{"formula": "OH-terminated α-quartz SiO2(0001) (geminal silanols, 9.7 OH/nm²)", "case": "etch step (*O)2SiF2 + CF4(g) → (*O)SiF3 + *OCF3 (CF4 breaking the Si-O back bond), 1.44 nm² supercell", "xc": "r2SCAN+rVV10", "bond length d_Si–F in the product for the bond formed in the reaction [angstrom]": 1.58, "bond length d_O–C in the product for the bond formed in the reaction [angstrom]": 1.32}
{"formula": "amorphous Si3N4 with 4.3 NH2 and 4.3 NH per nm²", "case": "etch step (*N)3Si(NH2) + HF(g) + HF(g) → (*N)3SiF + HF(g) + NH3(g) (HF replacing NH2, with a second HF as the proton's relay), initial Si site coordination: 4 N at 1.73/1.73/1.79/1.79 Å, A_cell = 1.16 nm²", "xc": "r2SCAN+rVV10", "remark": "its edge-sharing tetrahedra may be unusually reactive; one patch of a glass that a learned potential made; one site of one small amorphous model; the surface is metastable, as it has a lower form", "bond distance of the new Si–F bond in the final state [angstrom]": 1.59}
{"formula": "Si(100)-2×1 with the dangling bond of every dimer atom saturated by one H", "case": "etch step (*Si)2(*SiH)SiF + HF(g) → (*Si)2SiF2 + *SiH2 (HF breaking the Si-Si dimer bond; doped with P; P in place of a subsurface Si, two bonds from the site), 1.18 nm² supercell", "xc": "r2SCAN+rVV10", "remark": "a state is metallic, and so sensitive to the k-mesh; for very heavy doping, and the dopant's effect is uncertain by about 0.1 eV", "bond length d_Si–F in the product for the bond formed in the reaction [angstrom]": 1.60, "bond length d_Si–H in the product for the bond formed in the reaction [angstrom]": 1.48}